[r2SCAN-D4//ωB97X-D3(BJ)] gaseous FeO⁻, quartet, anion of: iron monoxide: electronic energy difference (sextet minus quartet) = 0.10 eV
[PBE0-D3(BJ)//ωB97X-D3(BJ)] gaseous RuCl2Br, name: bromodichlororuthenium: electronic energy difference (sextet minus quartet) = 0.31 eV, E_el(doublet) − E_el(quartet) = 0.52 eV
[B2GP-PLYP-D3(BJ)//ωB97X-D3(BJ)] gaseous VBr⁻, quartet, anion of: vanadium monobromide (remark: a ground state's spin is unsure): electronic energy difference (sextet minus quartet) = 0.26 eV
[PBE0-D3(BJ)//ωB97X-D3(BJ)] gaseous OsBr, name: osmium monobromide: electronic energy difference (sextet minus quartet) = 0.10 eV